Computed values

| crystal | space group | case | method | remark | result |
|---|---|---|---|---|---|
| wurtzite GaN | - | W at an interstitial site (Wᵢ), charge +1, spin 1/2, about Cs symmetry, nucleus: W with 3 N at 1.81 to 2.16 Å and 4 Ga at 2.34 to 2.71 Å, part of the defect and with the most spin | DD-PBE0 on HSE06 geometries | - | net spin on the atom (in its Voronoi cell) 0.615 electrons |
| bare rutile TiO2(110) | - | ordered monolayer of the sulfonic acid C12H26O3S (R-SO3H → RSO3* + H*, R = dodecyl, H* on a surface anion), 5.23 molecules per nm², 2 per cell | rev-vdW-DF2 | this kind of calculation missed its lab check; sensitive to the slab's thickness; such tilts were far too large; not every molecule is bonded to the surface; protons moved, so the layer isn't quite the equation's product | mean tilt of the tails from the surface normal 23.5 degrees |
| reaction Al(CH3)3* → Al(CH3)2* + CH3* on Rh(111) precovered with 1.3 hfac per nm² | - | 1.57 nm² cell, hfac: hexafluoroacetylacetonate | rev-vdW-DF2 | - | Al-C distance in the transition state (breaking bond) 2.96 Å; magnitude of the transition state's imaginary frequency (rigid slab) 87 cm-1; net Bader charge on the adsorbate in the transition state 0.95 e; zero-point correction to the forward barrier 0.00 eV |
| Mo at the Σ9 (114)[1-10] symmetric tilt grain boundary in bcc W | - | 1.17 solute atoms per nm² | r2SCAN | this method missed its lab check | segregation energy from its most stable site in bulk W (negative if bound) (most stable site) -0.20 eV |
| hydroxylated monoclinic HfO2(-111), with 2.3 terminal OH and 2.3 bridging OH per nm² | - | surface Hf atom (bonded to 6 O, and to I of the adsorbate; 1.6 Å below the adsorbate-free surface's top heavy atom; one of 3 alike) beside intact adsorbed TiI4, coverage 0.76 per nm² | HSE06 ΔSCF on r2SCAN+rVV10 geometries | its lab check passed, but had no case like this; a bond of the surface opens; less sure for a transition metal in a compound | core-level Hf 4f7/2 binding-energy shift (relative to the substrate's own line) 0.18 eV |
| beta-Ga2O3 | C2/m | Rh on Ga's site, charge +1, spin 1/2, on the Ga site with 6 O at a mean 2.00 Å, about Cs symmetry, nucleus: Ga with 6 O at 1.92 to 2.13 Å, 3.12 Å from the atom with the most spin, mean of 2 alike | PBEsol on HSE06 geometries | - | quadrupole coupling eQVzz/h of ⁶⁹Ga 10.2 MHz; net spin on the atom (in its Voronoi cell) 0.002 electrons |
| Si–N bond cleavage in Si(OH)₂F-NHSiH₃ (a silicon nitride cluster model) by OH⁻ with N(CH₃)₄⁺ in aqueous solution | - | associative mechanism, 3 additional explicit waters, preformed etchant complex at 1 mol/L | r2SCAN-D4/SMD//B3LYP-D4 | this method missed its lab check; ωB97M-V's Si-N barriers are far below those from measured etch rates | Gibbs energy barrier at 25 °C (largest rise from the reactants or any minimum reached first) 58.4 kJ/mol; log10 of the Eyring rate per bond in s⁻¹ (25 °C, 1 mol/L of preassociated etchant) 2.6 |
| near-interface Si-O bond in HfO₂/SiO₂ on Si(110) | - | 1.0 Å into the amorphous SiO2 from interface 1, the upper (110) face of Si against SiO2, total charge 0, reaction: among the atoms of Si-O + H2, a step that breaks H-H and forms O-H and Si-H | r2SCAN | one path at one site in one model; a more direct path may be much lower; may include a change elsewhere in the stack; not checked against measurements | energy of the transition state relative to the neutral site alone and H2 in the gas 2.23 eV |
| Sc(N(CH3)2)3 adsorbed on Al/Sc-terminated Al3Sc(111) precovered with 10.3 H per nm² | - | 2.03 nm² of surface per periodic cell | optB88-vdW//rev-vdW-DF2 | the same calculation in rev-vdW-DF2 missed its lab check on clean surfaces; the surface itself rearranges | adsorption energy (negative if bound) -2.49 eV; change in adsorption energy from the clean surface (positive if weaker) 0.44 eV |
| amorphous ternary oxide containing gallium and zinc in a mole ratio of 1 to 5 | - | Zn atom (bonded to 4 O; 1.87 Å from the defect) at an O vacancy (charge +2; the missing O was bonded to 4 Zn; nearest metals Zn at 1.9 Å, Zn at 2.0 Å, Zn at 2.3 Å, Zn at 2.4 Å and Ga at 2.9 Å) | HSE06 on r2SCAN geometries | such values missed their lab check; a learned potential made the glass | quadrupole coupling C_Q of ⁶⁷Zn -30.1 MHz |
| aqueous half-reaction [Cu(C₆H₄O₂)₂]²⁻ + e⁻ → [Cu(C₆H₄O₂)₂]³⁻ | - | ligand, in any protonation state: catecholate | ωB97M-V/SMD//B3LYP-D4 with 12 explicit outer waters | the method's mean absolute error on like measurements is 0.19 V | standard reduction potential vs SHE -0.94 V |
| non-polar orthorhombic (Pbcn) HfO2 with Sc on 12.5% of the cation sites and W on 6.25% of the cation sites | - | stress-free, one quasi-random Hf26Sc4W2O64 cell | r2SCAN+rVV10 | - | volume per cation site 36.19 Å³ |